Computed values

[LAK on r²SCAN geometries] amorphous InGaZnO4 generated with a cooling rate of 3 K/ps, O atom (bonded to 1 In, 1 Ga and 1 Zn; 2.76 Å from the defect) at an O vacancy holding two H (charge 0; as two H on metals; the missing O was bonded to 1 In, 1 Ga and 2 Zn; nearest metals Ga at 1.9 Å, Zn at 2.2 Å, In at 2.4 Å, Zn at 2.5 Å and Ga at 3.5 Å) (remark: such values missed their lab check; a learned potential made the glass): ¹⁷O quadrupole coupling C_Q (eQV_zz/h) = 4.97 MHz